First-principles data

Al2Cs4O6 in P-1 / r2SCAN / net magnetic moment: 0.00 μB/atom
InNaS2 in R-3m / r2SCAN / computed band gap: 2.31 eV; vs experimental value: band gap 2.3 eV
Rb6Cr7Te10 in Amm2 / r2SCAN / volume: 35.5 Å³/atom
HoMn6Ge6 in P6/mmm, (10-11) surface / r2SCAN / surface energy: 1.38 J/m2
Mo3Rb2Se3Te3W3 in P-6 / r2SCAN / density: 7.14 g/cm³ / energy above competing phases: 12 meV/atom / cohesive energy: 4.67 eV/atom
Au4Pd3 in C2/m / r2SCAN / bulk modulus: 168 GPa
MnO4Ti in Cmmm / r²SCAN+U / mean linear thermal expansion at 300 K in the full quasi-harmonic approximation by r2SCAN+U: 5.9 10⁻⁶/K / share of the positive part of the expansion at 300 K that modes with a negative Grüneisen parameter cancel, by r2SCAN+U: 2 % / ratio of the lattice thermal conductivity to the linear expansion at 300 K in r2SCAN+U: 4.21 MW/m
Lu6BeI12 in R-3 / HSE06 / computed band gap: 1.28 eV
ordered Hf0.5Ti0.5Nb in F-43m / PBEsol / formation energy: 0.09 eV/atom
AgCdCuGeTe4 in I-4, temperature: 300 / Boltzmann equation in PET-MAD, on a structure that the potential relaxed and DFT didn't / share of the lattice thermal conductivity that is tunnelling between modes at 300 K by the Boltzmann equation in a learned potential: 3.05 % / share of the heat-carrying phonons' scattering that is by four-phonon collisions at 300 K by the Boltzmann equation in a learned potential: 19.7 % / free path beyond which half of the heat is carried at 300 K by the Boltzmann equation in a learned potential: 91.6 nm / lattice thermal conductivity along a at 300 K by the Boltzmann equation in a learned potential: 2.68 W/(m K) / lattice thermal conductivity along b at 300 K by the Boltzmann equation in a learned potential: 2.68 W/(m K) / lattice thermal conductivity along c at 300 K by the Boltzmann equation in a learned potential: 2.72 W/(m K)
BaNi2P2 in I4/mmm, spin-orbit: if heavy / linear response in r²SCAN / electron-phonon coupling λ: 0.65
Cu2MgO4Zr in P2/m, temperature: 300 / Boltzmann equation in PET-MAD, on a structure that the potential relaxed and DFT didn't / mean lattice thermal conductivity at 300 K by the Boltzmann equation in a learned potential: 7.18 W/(m K) / lattice thermal conductivity in its best direction at 300 K by the Boltzmann equation in a learned potential: 10.26 W/(m K) / lattice thermal conductivity in its worst direction at 300 K by the Boltzmann equation in a learned potential: 4.65 W/(m K) / ratio of the best direction's lattice thermal conductivity to the worst's at 300 K by the Boltzmann equation in a learned potential: 2.21 / mean lattice thermal conductivity with one isotope of each element at 300 K by the Boltzmann equation in a learned potential: 7.29 W/(m K) / mean width of the phonons, as a share of their frequency, at 300 K by the Boltzmann equation in a learned potential: 2.90 %